{"formula": "amorphous InGaZnO4", "case": "H atom (neighbours Zn at 1.66 Å (which has 3 O), Zn at 1.81 Å (3 O); nearest O at 2.27 and 2.46 Å) at an O vacancy with one H 2.5 Å away (charge 0; as H on metal; the missing O was bonded to 2 In and 2 Zn; the metals nearest to the vacant site are In at 2.3 Å, Zn at 2.4 Å, Zn at 2.4 Å, In at 2.8 Å and Zn at 2.9 Å)", "xc": "HSE06 on r2SCAN geometries", "remark": "not checked against measurements; a learned potential made the glass; it may ionize in a larger cell; this form is never the stable one in HSE06", "A_iso(¹H) [MHz]": 14.7, "principal hyperfine parameter Aii of ¹H (smallest in magnitude) [MHz]": 14.1, "principal value of A(¹H) with the second-largest magnitude [MHz]": 14.2, "strongest principal hyperfine coupling to the hydrogen-1 nucleus [MHz]": 15.7}